DFT results

r²SCAN+rVV10 predicts that Sr2Pd3Bi5 (Ibam) has a magnetization M of 0.0 Bohr magnetons per atom.
r²SCAN+D4 gives Ge(NH2)2F2 (C2/m) a magnetization M of 0.0 Bohr magnetons per atom.
r²SCAN+rVV10 predicts that CuInP2Se6 (R-3) has a magnetization M of 0.0 Bohr magnetons per atom.
r²SCAN gives Li2SiS3 (Cmc2_1) a magnetization M of 0.0 Bohr magnetons per atom.
r²SCAN predicts that Cu6AgGa6 (Immm) has a magnetization M of 0.0 Bohr magnetons per atom.
HSE06 gives Ca3Ga2Ge2SiO12 (I41/acd) a magnetization M of 0.0 Bohr magnetons per atom.
r²SCAN gives AgCdAlTe3 (C222) a magnetization M of 0.0 Bohr magnetons per atom.
PBEsol predicts that TiNb2C3 (C2/m) has a magnetization M of 0.0 Bohr magnetons per atom.
r²SCAN predicts that Sc2Mn3Al (C2) has a magnetization M of 0.0 Bohr magnetons per atom.
r²SCAN predicts that GdZnAsO (P4/nmm) has a magnetization M of 0.0 Bohr magnetons per atom.
r²SCAN+rVV10 gives CdSnAsP (I2_12_12_1) a magnetization M of 0.0 Bohr magnetons per atom.
PBEsol gives Y5Al2O2 (Imma) a magnetization M of 0.0 Bohr magnetons per atom.
r²SCAN+D4 predicts that TiTeSe (P3m1) has a magnetization M of 0.0 Bohr magnetons per atom.
HSE06+D3 gives CaUO2(SeO3)2 (P-1) a magnetization M of 0.0 Bohr magnetons per atom.
r²SCAN gives Mn3FeAl4 (P4/mmm) a magnetization M of 0.1 Bohr magnetons per atom.
r²SCAN+rVV10 predicts that Y3Te2S2 (C2/m) has a magnetization M of 0.0 Bohr magnetons per atom.
r²SCAN+rVV10 predicts that La2UTc2 (C2/c) has a magnetization M of 0.0 Bohr magnetons per atom.
r²SCAN predicts that DyCuGe (P6_3mc) (remark: 4f moments left out) has a magnetization M of 0.0 Bohr magnetons per atom.
r²SCAN predicts that Y3IrO7 (Cmcm) has a magnetization M of 0.0 Bohr magnetons per atom.
r²SCAN+rVV10 predicts that magnesium hydroxyfluoride (Pnma) has a magnetization M of 0.0 Bohr magnetons per atom.
r²SCAN predicts that Na2Pt3Al9 (Cmcm) has a magnetization M of 0.0 Bohr magnetons per atom.
r²SCAN+rVV10 predicts that Zr3Cu2O (P4_132) (remark: the magnetic order is undecided) has a magnetization M of 0.1 Bohr magnetons per atom.
r²SCAN predicts that Fe2Co3 (I4/mmm) has a magnetization M of 2.3 Bohr magnetons per atom.
r²SCAN+rVV10 gives Ba3Ag2 (R-3) (remark: the magnetic order is undecided) a magnetization M of 0.1 Bohr magnetons per atom.